DFT results

With LDA on r2SCAN+rVV10 geometries, we obtain for an m-HfO₂ (1̄11) slab in vacuum (P21/c, 6 cation layers) (bare, doped with 2 N for O and 1 O vacancy per 44 Å² cell, dopants in the second cation layer) (remark: the same calculation in r2SCAN+rVV10 missed its lab check) a segregation energy from the film's middle (negative if favorable) of -0.159 eV per N.
With r2SCAN+rVV10, we obtain for an unsupported 6-cation-layer Hf₀.₅Zr₀.₅O₂ (101) slab cleaved from the tetragonal P42/nmc phase (indexed on a 3.6 × 3.6 × 5.2 Å cell, Hf and Zr in alternate planes, bare, doped with 2 N for O and 1 O vacancy per 45 Å² cell, dopants in the second cation layer) (remark: this method missed its lab check; the doped film is only metastable; the doped film is only metastable with the dopants in the middle) a segregation energy from the film's middle (negative if favorable) of -0.590 eV per N.